- HfZn₈ (I4/mmm), neutral H at an interstitial site, supercell of 27 atoms: DFT (r2SCAN) maximum change in position of a host atom 0.279 angstrom